DFT results

Q: What does r2SCAN give for Mo2 N3 W1 in P$\bar{6}$m2 ((11$\bar{2}$0) biaxial strain, ε = +2%)?
A: The cell length a is 2.882 Å, the lattice constant c is 17.49 Å, the ρ$_{calc}$ is 11.22 g/cm3, the mean nearest-neighbour (NN) spacing is 2.186 Å, the shortest Mo–X distance (X in the first shell) is 2.180 Å and the maximum first-shell bond length around molybdenum is 2.238 Å.

Q: What does PBEsol give for a sheet of MoTe2?
A: The electron affinity is 3.7 eV.